DFT results

revPBE+D3(BJ) gives a two-dimensional crystal of GaInSe2 (R3m) (3-layer slab) (remark: doubtful) an electron affinity χ of 4.11 eV.
HSE06@PBE predicts that a (11-20)-oriented surface of Ga2S3 (gallium sesquisulfide) (R-3c) (12.4 Å thin film) has an electron affinity χ of 5.05 eV.
HSE predicts that the (010) Ge2Sc2SeTe4 surface (Cm) (11.5 Å thin film) has an electron affinity χ of 3.55 eV.
GGA-PBEsol gives a (110)-oriented surface of Rb2NiF6 (rubidium hexafluoronickelate(IV)) (Fm-3m) (11.9 Å thin film) an electron affinity χ of 6.28 eV.